1. BiCuO2 (space group R-3m): DFT (r2SCAN) shortest Cu–O distance 1.80 angstrom, shortest Bi–O distance 2.40 angstrom
2. triclinic Au5Bi2F21 (space group P-1): DFT (r2SCAN) electron mass 16° off the c-axis 1.3 m₀, electron effective mass m_e* (20° off the b-axis) 3.7 m₀, electron effective mass at 13° from the normal to the bc plane 8.0 m₀
3. orthorhombic GaPd2Sr2 (space group Fdd2): DFT (r2SCAN) resistivity–mean free path product along the worst axis 41.2 ×10⁻¹⁶ Ω m²
4. orthorhombic RaSbO2At (space group Cmcm): r2SCAN+SOC spin-splitting energy ΔE (VB) 0.00 meV, valence-band spin-splitting coefficient α 0.00 eV Å, conduction-band spin splitting 0.00 meV, spin-splitting parameter α of the conduction band 0.00 eV Å
5. hexagonal IrZr6Ge2 (space group P-62m): DFT (r2SCAN) ε_2 at 0.5 eV excluding the intraband (Drude) term 82, ε_2 at 0.75 eV excluding the intraband (Drude) term 51, ε_2 at 1 eV excluding the intraband (Drude) term 32, ε_2 at 1.25 eV excluding the intraband (Drude) term 26, ε_2 at 1.5 eV excluding the intraband (Drude) term 30, ε_2 at 2 eV excluding the intraband (Drude) term 19
6. tetragonal ordered CaIrGe0.5Si0.5 (space group P4mm): DFT (r2SCAN) optical dielectric constant (real part, 633 nm) 3.0, imaginary part of the dielectric function at 633 nm 15
7. monoclinic C10H4N2S4 (space group P21/c): r2SCAN+rVV10 2p orbital population per C atom (occupied states) 2.6, normalized first moment of the occupied C 2p projected density of states about the VBM -5.05 eV, 1s orbital population per H atom (occupied states) 0.7, normalized first moment of the occupied H 1s projected density of states about the VBM -6.50 eV, 2p orbital population per N atom (occupied states) 3.5, normalized first moment of the occupied N 2p projected density of states about the VBM -3.96 eV
8. monoclinic CrMnY2O6 (space group P21/c): r2SCAN+U shifted to the HSE06 gap n(589 nm) at 10° from the a axis 2.17, n(589 nm) at 11° from c 2.41, refractive index at 589 nm for light polarized along b 2.45
9. rhombohedral Pt4PdS8 (space group R-3m): DFT (r2SCAN) 4d orbital population per Pd atom (occupied states) 9.1, barycentre of the filled part of the Pd 4d band referenced to the Fermi energy -2.28 eV, 5d orbital population per Pt atom (occupied states) 8.3, barycentre of the filled part of the Pt 5d band referenced to the Fermi energy -4.66 eV, 3p orbital population per S atom (occupied states) 4.4, barycentre of the filled part of the S 3p band referenced to the Fermi energy -4.44 eV
10. tetragonal InPt6W (space group P4/mmm): DFT (r2SCAN) CIE L* 83, CIE a* 1, b* -3, CIELAB chroma C* 3
11. Sb2TeS2 (space group R3m): hybrid DFT (HSE06) theoretical E_gap 1.05 eV
12. tetragonal RuLaGe (space group P4/nmm): DFT (r2SCAN) theoretical E_gap 0.00 eV